First-principles data

Within DFT-PBEsol, RuCo2NiAl2 [P3m1] is found to have a theoretical band gap of 0.0 eV.

C₂Cl₂FNS [P2₁2₁2₁] (+1.2% biaxial strain in the (001) plane) was studied in HSEsol, where its theoretical band gap equals 5.2 eV.

Within DFT-PBEsol, ZrScNO₂ [I2₁2₁2₁] is found to have a theoretical band gap of 2.0 eV.

LaGdH2I4 [C2/m] was studied in HSE03, where its theoretical band gap equals 3.3 eV.